Crystal; Space group; Theory; Result
SnNiGd; #62; DFT-r2SCAN; "elastic tensor component C11 147 GPa; elastic tensor component C12 45.1 GPa; elastic tensor component C13 64.6 GPa; elastic tensor component C22 150 GPa; elastic tensor component C23 91.3 GPa; elastic tensor component C33 138 GPa"
Zn8Hf; #139; DFT-r2SCAN; resistivity–mean free path product along the worst axis 14.2 ×10⁻¹⁶ Ω m²